At the PBEsol level, cobalt (Co) in #194 (under (11-20)[0001] shear, all other stress components relaxed) shows a length of the most stretched Co–Co bond at 0% shear strain of 2.440 Å, a length of the most stretched Co–Co bond at 1.4% shear strain of 2.454 Å, a length of the most stretched Co–Co bond at 3.5% shear strain of 2.477 Å, a length of the most stretched Co–Co bond at 7% shear strain of 2.520 Å and a length of the most stretched Co–Co bond at 10.5% shear strain of 2.569 Å.